ZrMoSe₃Te [P3m1, #156], Sb on the Se site (site 2 of 3), 1 in 12
functional: DFT-LDA
density of states within about 0.4 eV of the Fermi energy: 0.558 states/eV per atom